First-principles data

formula; symmetry; system; method; remark; result
O₄SiZr; I4₁/amd; Rh(Zr); r2SCAN with HSE06 band edges; "less sure for a partly filled d or f shell; the carriers may be the host's own; a charge may not be stable; the host's gap may be too narrow"; "(2-/3-) defect level above the top of the valence band 5.80 eV; (2-/3-) defect level below the bottom of the conduction band 0.65 eV"
zinc-blende GeSi; F-43m; K on Ge's site; G₀W₀@r2SCAN + r2SCAN relaxation energies; "not converged with the cell's size; not checked against measurements"; (0/1-) defect level above the top of the valence band 0.81 eV
MgO; -; Cr(Mg), net spin 3 μB at charge +1 and 4 μB at charge 0; DD-r2SCAN; -; "(1+/0) defect level above the top of the valence band 5.44 eV; (1+/0) defect level below the bottom of the conduction band 3.19 eV"
tetragonal rutile O₂Sn; -; Cu(Sn), net spin 4 μB at charge +1 and 3 μB at charge 0, in a metastable form at charge 0; DD-r2SCAN; the spin is unsure; "(1+/0) defect level above the top of the valence band 1.08 eV; (1+/0) defect level below the bottom of the conduction band 2.91 eV"